First-principles data

gas-phase reaction CH2C(OH)CHCO → CH2CCCO + H2O / transition-state theory on PBE0-D3(BJ) with Lindemann falloff (remark: the same calculation in ωB97M-V missed its lab check on main-group rates) / log10 k(T, p) in s⁻¹ for T = 300 °C, p = 100 Pa, bath gas N2: -9.7